First-principles data

| formula | space group | system | method | remark | result |
|---|---|---|---|---|---|
| Fe2Pt3Ni2 | Cm | -3% biaxial strain in the (010) plane, other dimensions held | PBEsol+DMFT | - | maximum PM-phase persistent d-shell moment 2.428 Bohr magnetons; instantaneous d-shell moment (maximum over sites) 2.701 Bohr magnetons |
| FeCo3Ni | P21/m | - | PBEsol+DMFT | - | maximum PM-phase persistent d-shell moment 2.102 Bohr magnetons; instantaneous d-shell moment (maximum over sites) 2.530 Bohr magnetons |
| TaNb2C | Cmmm | - | PBEsol+DMFT | - | maximum PM-phase persistent d-shell moment 0.000 Bohr magnetons; instantaneous d-shell moment (maximum over sites) 1.687 Bohr magnetons; mass enhancement m*/m 1.051 |
| TaNb2MoCo8 | P3m1 | - | PBEsol+DMFT | - | maximum PM-phase persistent d-shell moment 0.337 Bohr magnetons; instantaneous d-shell moment (maximum over sites) 1.796 Bohr magnetons; mass enhancement m*/m 1.412 |
| MoPt2Cd | P4/mmm | on the lattice of CrPt2Cd | PBEsol+DMFT | - | maximum PM-phase persistent d-shell moment 0.137 Bohr magnetons; instantaneous d-shell moment (maximum over sites) 1.789 Bohr magnetons; mass enhancement m*/m 1.083 |
| GdMnRuGe2 | I-4m2 | - | PBEsol+DMFT | not the ground state | maximum PM-phase persistent d-shell moment 2.757 Bohr magnetons; instantaneous d-shell moment (maximum over sites) 3.097 Bohr magnetons |
| FePdS2 | P-6m2 | -2% uniaxial strain along [0001] | PBEsol+DMFT | - | maximum PM-phase persistent d-shell moment 0.543 Bohr magnetons; instantaneous d-shell moment (maximum over sites) 1.759 Bohr magnetons; mass enhancement m*/m 1.520 |
| LiAgCu4Ga2S8 | Amm2 | +1% biaxial strain in the (010) plane | PBEsol+DMFT | - | maximum PM-phase persistent d-shell moment 0.038 Bohr magnetons; instantaneous d-shell moment (maximum over sites) 0.484 Bohr magnetons; mass enhancement m*/m 1.026 |
| W2CoAl3 | R-3m | -3% biaxial strain in the (0001) plane | PBEsol+DMFT | - | maximum PM-phase persistent d-shell moment 0.068 Bohr magnetons; instantaneous d-shell moment (maximum over sites) 1.338 Bohr magnetons; mass enhancement m*/m 1.137 |
| gadolinium cuprate | I4/mmm | -1.6% uniaxial strain along [100] | PBEsol+DMFT | - | maximum PM-phase persistent d-shell moment 0.220 Bohr magnetons; instantaneous d-shell moment (maximum over sites) 0.787 Bohr magnetons; mass enhancement m*/m 1.937 |
| WMoS4 | P-6m2 | - | PBEsol+DMFT | - | maximum PM-phase persistent d-shell moment 0.000 Bohr magnetons; instantaneous d-shell moment (maximum over sites) 1.726 Bohr magnetons |
| Mn3Si | Fm-3m | +0.5% uniaxial strain along [111] | PBEsol+DMFT | - | maximum PM-phase persistent d-shell moment 2.243 Bohr magnetons; instantaneous d-shell moment (maximum over sites) 2.711 Bohr magnetons |
| MoPtGa | Cmmm | -1% uniaxial strain along [100] | PBEsol+DMFT | - | maximum PM-phase persistent d-shell moment 0.144 Bohr magnetons; instantaneous d-shell moment (maximum over sites) 1.776 Bohr magnetons; mass enhancement m*/m 1.110 |
| AgMn2SbTe4 | I-42m | on the lattice of AgCu2SbTe4 | PBEsol+DMFT | - | maximum PM-phase persistent d-shell moment 4.687 Bohr magnetons; instantaneous d-shell moment (maximum over sites) 4.722 Bohr magnetons |
| Zr2Ni4GaSb | P-3m1 | +1% uniaxial strain along [1-100] | PBEsol+DMFT | - | maximum PM-phase persistent d-shell moment 0.071 Bohr magnetons; instantaneous d-shell moment (maximum over sites) 1.030 Bohr magnetons; mass enhancement m*/m 1.191 |
| AgAuNiSn | P3m1 | at 10 GPa | PBEsol+DMFT | - | maximum PM-phase persistent d-shell moment 0.041 Bohr magnetons; instantaneous d-shell moment (maximum over sites) 0.943 Bohr magnetons; mass enhancement m*/m 1.217 |